Task: estimate the RPBE ΔSCF on r²SCAN+rVV10 geometries result for a surface Mo atom (bonded to O and 10 Mo, and to O of the adsorbate; 1.2 Å below the adsorbate-free surface's top heavy atom; one of 2 alike) beside intact adsorbed MoOCl4 on O(2×1)/Mo(110) with threefold-hollow adsorption at θ_O = 0.5 (coverage 0.89 per nm²) (remark: its lab check passed, but had no case like this; partly dissociated, with a bond stretched by over 18%; at best metastable, as a reacted form is lower).
Answer: Mo 3d5/2 core-level binding energy (CLBE, Fermi-level reference, aligned to one measured peak) 228.14 eV and Mo 3d5/2 binding energy shift relative to the substrate peak 0.25 eV